First-principles data

With GGA-PBE, we obtain for SnSiO<sub>4</sub> (P6<sub>3</sub>, No. 173) a mean electron mass of 0.58 m_e.
With WC, we obtain for Mg2SSe (P4/mmm) (+0.75% uniaxial strain along [110]) a mean electron mass of 0.31 m_e.
Calculations on SrCdAsF (P4/nmm) with GGA-PBEsol yield a mean electron mass of 0.16 m_e.
With rVV10, we obtain for Ba<sub>2</sub>BiTaO<sub>6</sub> (Pmm2, No. 25) a mean electron mass of 1.14 m_e.
With GGA-PBE, we obtain for WMo3Se4Te4 (Imm2) (+2.25% biaxial strain in the (010) plane) a mean electron mass of 0.65 m_e.
Calculations on LaSc<sub>2</sub>LuO<sub>6</sub> (R3, No. 146) with GGA-PBEsol yield a mean electron mass of 1.38 m_e.
Calculations on MgSn<sub>3</sub>O<sub>4</sub> (P4mm, No. 99) with rev-vdW-DF2 yield a mean electron mass of 0.49 m_e.
Calculations on Hf<sub>2</sub>IrAgSn<sub>2</sub> (R3m, No. 160) (-0.8% uniaxial deformation along [1-100]) with DFT-LDA (remark: doubtful) yield a mean electron mass of 0.44 m_e.
With GFN1-xTB (tight binding), we obtain for willemite-II silicon nitride (I-43d, No. 220) a mean electron mass of 0.76 m_e. When Si3N4 (amorphous) is measured, the electron mass is 0.5 m_e (film, approximate value).
Calculations on RbNaH<sub>2</sub>O<sub>2</sub> (Pm, No. 6) with r²SCAN yield a mean electron mass of 0.53 m_e.
With GGA-PBEsol, we obtain for Cu<sub>2</sub>Ga<sub>2</sub>S<sub>3</sub>Se (C2, No. 5) a mean electron mass of 0.09 m_e.
With PBE+D3(BJ), we obtain for Mo<sub>4</sub>S<sub>6</sub>SeTe (Pm, No. 6) a mean electron mass of 0.73 m_e.